DFT results

When Ni$_{2}$MoO$_{6}$ (P4$_{2}$/mnm, No. 136) is calculated with r²SCAN+U, the ΔE$_{f}$ is -1.31 eV per atom.

When CrPd$_{5}$Ag$_{4}$ (R$\bar{3}$m, No. 166) is calculated with DFT-r2SCAN, the incompressibility is 141 GPa.